B at the Σ5 [001] symmetric tilt grain boundary with (210) boundary plane in fcc Cu, segregant areal density 1.17 nm^-2 by r2SCAN meta-GGA (remark: this method missed its lab check) => impurity segregation energy at its preferred segregation site, relative to its preferred site in bulk copper (negative if bound) -1.61 eV